Computed values

Q: What does transition-state theory on ωB97M-V//r2SCAN+rVV10 give for the reaction CCTBA → Co2(CO)5(C6H10)* + CO (CCTBA = dicobalt hexacarbonyl tert-butylacetylene) on amorphous SiO2 with 4.1 OH per nm² (1.45 nm² cell, gas at 10 Pa) (remark: r2SCAN+rVV10 missed its lab check on sticking probabilities; an approximate top, which may be no true saddle; an unconfirmed saddle; its electronic state is in doubt; one patch of a glass that a learned potential made; the saddle may be that of another motion; the slab has a lower form; with estimated vibrations)?
A: The log10 of the first-order rate constant for reaction of the adsorbed species, in s⁻¹, at 250 °C is 1.2, the log10 k_r (reverse reaction, k_r in s⁻¹) at 250 °C is 10.4 and the log10 of the reactive sticking coefficient at 250 °C is -8.2.

Q: What does transition-state theory on rev-vdW-DF2//r2SCAN+rVV10 give for the reaction [C4H9S]* + Si2Cl6 → Cl* + [C4H9S]Si(SiCl3)Cl2 at a full inhibitor layer of butanethiol (bound by BuSH → C4H9S* + ½ H2; 5.6 per nm²), less one molecule per cell, on clean TiN (100) facet (in-plane cell area 1.78 nm², pressure of the gas 10 Pa) (remark: not checked against measurements; the reference layer relaxed to a lower form; with estimated vibrations)?
A: The E_a(from adsorbed state, 400 °C) in the Arrhenius rate law is 2.17 eV, the log10 of the first-order rate constant for reaction of the adsorbed species, in s⁻¹, at 400 °C is -4.5 and the log10 of the reactive sticking coefficient at 400 °C is -19.4.

Task: estimate the r2SCAN+rVV10 result for the reaction LaCp3 → C15H14La* + H* (by C-H scission; LaCp3 = tris(cyclopentadienyl)lanthanum) at a full inhibitor layer of aniline (bound by aniline → C6H6N* + ½ H2; 2.7 per nm²), less one molecule per cell, on clean W(110) surface (slab cell with a surface area of 1.48 nm²).
Answer: transition-state C–H distance (reacting atoms) 1.48 Å, transition-state H–W distance (reacting atoms) 1.85 Å and transition-state C–W distance (reacting atoms) 2.22 Å

Q: What does transition-state theory on HSE06-D3(BJ)//r2SCAN+rVV10 give for the reaction O-H* + HfCpCl3 → O-Hf(C5H5)Cl2* + HCl (HfCpCl3 = trichloro(cyclopentadienyl)hafnium) at a full inhibitor layer of aniline (bound by aniline + OH* → C6H6N* + H2O; 4.2 per nm²), less one molecule per cell, on amorphous HfO₂ with 6.7 OH/nm² (in-plane cell area 1.19 nm², pressure of the gas 10 Pa) (remark: not checked against measurements; from a constrained structure, not a true saddle; one patch of a glass that a learned potential made; the true top may be higher; with estimated vibrations)?
A: The log10 of the first-order rate constant for reaction of the adsorbed species, in s⁻¹, at 250 °C is 0.9.

Q: What does transition-state theory on r2SCAN+rVV10 give for MoO2Cl2 adsorbed on clean Cu(110) surface (in-plane cell area 1.08 nm², pressure of the gas 10 Pa) (remark: a structure isn't fully relaxed)?
A: The log10 θ_eq of the intact molecule at 250 °C, neglecting reactions is 0.0.

Task: estimate the transition-state theory on rev-vdW-DF2//r2SCAN+rVV10 result for the reaction [C6H6N]* + Al(iBu)3 → iBu* + [C6H6N]Al(iBu)2* (Al(iBu)3 = triisobutylaluminium) at a full inhibitor layer of aniline (bound by aniline → C6H6N* + ½ H2; 1.9 per nm²) on bare Ru(0001) (1.57 nm² cell, gas at 10 Pa) (remark: not checked against measurements; a higher saddle may lie on the way; an unconfirmed saddle; the product can fall back, so it assumes a further step that takes 1 s; with estimated vibrations).
Answer: log10 of the net rate per site in s⁻¹ at 150 °C, ignoring competing reactions -6.9, log10 of the net rate per site in s⁻¹ at 250 °C, ignoring competing reactions -5.6 and log10 of the net rate per site in s⁻¹ at 350 °C, ignoring competing reactions -5.5